{"compound": "clean tungsten (110) surface", "system": "MoCl5 adsorbed on a full inhibitor layer of N,N-dimethylaniline (bound by PhNMe2 → C8H10N* + ½ H2; 2.0 per nm²), less one molecule per cell,, 1.48 nm² supercell", "method": "transition-state theory on optB88-vdW//r²SCAN+rVV10", "remark": "not checked against measurements; with estimated vibrations", "activation energy of non-dissociative desorption at 400 °C (Arrhenius) [eV]": 6.19, "base-10 logarithm of the rate constant for desorption of the intact molecule in s⁻¹ at 250 °C": -41.0, "base-10 logarithm of the rate constant for desorption of the intact molecule in s⁻¹ at 400 °C": -27.7, "base-10 logarithm of the rate constant for desorption of the intact molecule in s⁻¹ at 550 °C": -19.3}
{"compound": "a-Si3N4 with 4.3 NH2/nm² and 4.3 NH/nm²", "system": "RuO4 adsorbed on a full inhibitor layer of methanesulfonic acid (bound by MeSO3H + NH2* → CH3SO3* + NH3; 3.4 per nm²), 1.16 nm² supercell", "method": "transition-state theory on HSE06-D3(BJ)//r²SCAN+rVV10", "remark": "not checked against measurements; one patch of a glass that a learned potential made; the slab has a lower form; with estimated vibrations", "activation energy of non-dissociative desorption at 250 °C (Arrhenius) [eV]": 0.49, "base-10 logarithm of the rate constant for desorption of the intact molecule in s⁻¹ at 150 °C": 9.5, "base-10 logarithm of the rate constant for desorption of the intact molecule in s⁻¹ at 250 °C": 10.7, "base-10 logarithm of the rate constant for desorption of the intact molecule in s⁻¹ at 350 °C": 11.4}
{"compound": "OH-terminated amorphous SiO2 (4.1 OH nm⁻²)", "system": "dimethylbis(methylcyclopentadienyl)hafnium adsorbed, 1.45 nm² supercell", "method": "transition-state theory on HSE06-D3(BJ)//r²SCAN+rVV10", "remark": "not checked against measurements; one patch of a glass that a learned potential made; the slab has a lower form", "activation energy of non-dissociative desorption at 250 °C (Arrhenius) [eV]": 1.10, "base-10 logarithm of the rate constant for desorption of the intact molecule in s⁻¹ at 150 °C": 4.2, "base-10 logarithm of the rate constant for desorption of the intact molecule in s⁻¹ at 250 °C": 6.7, "base-10 logarithm of the rate constant for desorption of the intact molecule in s⁻¹ at 350 °C": 8.4, "base-10 logarithm of the rate constant for desorption of the intact molecule in s⁻¹ at 450 °C": 9.6}
{"compound": "bare Ru(0001)", "system": "MoO2Cl2 adsorbed on a full inhibitor layer of bis(dimethylamino)dimethylsilane (bound by SiMe2(NMe2)2 → SiC6H17N2* + ½ H2; 1.9 per nm²), less one molecule per cell,, 1.57 nm² cell", "method": "transition-state theory on r²SCAN+rVV10", "remark": "not checked against measurements; with estimated vibrations", "activation energy of non-dissociative desorption at 400 °C (Arrhenius) [eV]": 3.52, "log10 of the frequency factor for molecular desorption in s⁻¹ at 400 °C": 17.4, "base-10 logarithm of the rate constant for desorption of the intact molecule in s⁻¹ at 250 °C": -16.6, "base-10 logarithm of the rate constant for desorption of the intact molecule in s⁻¹ at 400 °C": -9.0, "base-10 logarithm of the rate constant for desorption of the intact molecule in s⁻¹ at 550 °C": -4.2}
{"compound": "amorphous Al2O3 substrate (OH density 7.2/nm²) after the Ru(tmm)(CO)3 precursor chemisorbs on O-H* without ligand loss to give O-Ru(CO)3(tmm·H)*", "system": "H2 adsorbed, 1.11 nm² supercell", "method": "transition-state theory on rev-vdW-DF2//r²SCAN+rVV10", "remark": "not checked against measurements; one patch of a glass that a learned potential made; the precursor's own reaction is doubtful; the slab has a lower form", "activation energy of non-dissociative desorption at 250 °C (Arrhenius) [eV]": 0.03, "base-10 logarithm of the rate constant for desorption of the intact molecule in s⁻¹ at 150 °C": 12.7, "base-10 logarithm of the rate constant for desorption of the intact molecule in s⁻¹ at 250 °C": 12.8, "base-10 logarithm of the rate constant for desorption of the intact molecule in s⁻¹ at 350 °C": 12.8, "base-10 logarithm of the rate constant for desorption of the intact molecule in s⁻¹ at 450 °C": 12.8}